Calculated properties

crystal & system & method & remark & passivation reaction energy (negative if exothermic) exchanging atoms with F2 molecules (Fermi level at mid-gap of amorphous InGaZnO4) [eV] & passivation reaction energy (negative if exothermic) from HF, releasing 1/2 H2 (Fermi level at mid-gap of amorphous InGaZnO4) [eV] \\
\hline
aluminum on gallium's site with extra fluorine near the interface of amorphous SiO2 on amorphous InGaZnO4, model 2 & in the amorphous InGaZnO4, 2.3 Å away from interface 1 & HISS & one site in one model; the passivant doesn't stay bonded at the defect; not checked against measurements & -1.92 & 1.12 \\